DFT results

When Zr on Sb's site in BiSbTe3 [P2/m] (an ordered alloy) is calculated with HSE06 hybrid DFT, the Zr–Te nearest-neighbour bond length for charge +1 is 2.92 Å and the off-center distance of the Zr dopant, charge state +1 is 0.16 Å. We ran DD-RSH-CAM on magnesium-site zirconium (Zr_Mg) in Mg₃CdTe₄ [P-43m] (ordered phase of the alloy) and found that its Zr–Te nearest-neighbour bond length for charge +2 is 2.76 Å, its off-center distance of the Zr dopant, charge state +2 is 0.01 Å, its Zr–Te nearest-neighbour bond length for charge +1 is 2.81 Å, its off-center distance of the Zr dopant, charge state +1 is 0.01 Å, its Zr–Te nearest-neighbour bond length for charge 0 is 2.87 Å and its off-center distance of the Zr dopant, charge state 0 is 0.00 Å.